First-principles data

1. SrNiIrAs₂ (space group I4̄m2, No. 119): r²SCAN DOS at the Fermi level 0.56 per eV per atom
2. Sc₂Mg₃Zr₂ (space group Cmmm, No. 65): r²SCAN DOS at the Fermi level 0.72 per eV per atom
3. Y₃RhGa₃Si₂ (space group P6̄2m, No. 189): r²SCAN DOS at the Fermi level 0.22 per eV per atom
4. IrZn₄Ga (space group C2/c, No. 15): r²SCAN DOS at the Fermi level 0.15 per eV per atom